Simulation summary

Crystal	Case	Functional	Remark	log10 of the fractional coverage of physisorbed or chemisorbed intact molecules in equilibrium with the gas at 250 °C, not counting reactions
a-Si₃N₄ surface bearing 4.3 NH₂ groups and 4.3 NH groups per nm²	trimethoxy(propyl)silane adsorbed, 1.16 nm² cell, gas at 10 Pa	transition-state theory on HSE06-D3(BJ)//r2SCAN+rVV10	not checked against measurements; one patch of a glass that a learned potential made; the slab has a lower form	-7.0
SiOCH, modeled as methylated amorphous SiO₂ with 2.8 Si-CH₃ and 1.4 OH per nm²	CF3COOH adsorbed, 1.45 nm² cell, gas at 10 Pa	transition-state theory on HSE06-D3(BJ)//r2SCAN+rVV10	not checked against measurements; one patch of a glass that a learned potential made; the slab may have a lower form	-6.4
W (110), bare	isopropoxodimethylaluminium adsorbed on a full inhibitor layer of acetylacetone (enol) (bound by Hacac → C5H7O2* + ½ H2; 2.7 per nm²), 1.48 nm² cell, gas at 10 Pa	transition-state theory on rev-vdW-DF2//r2SCAN+rVV10	not checked against measurements; with estimated vibrations	-9.6